First-principles data

Ir2Mo (Cmcm, no. 63)
functional: MACE-MPA-0 (machine-learned potential)
average volume per atom: 14.7 Å³/atom

Ti3HfO8 (P2/m, no. 10)
functional: r²SCAN+D3(BJ)
average volume per atom: 10.8 Å³/atom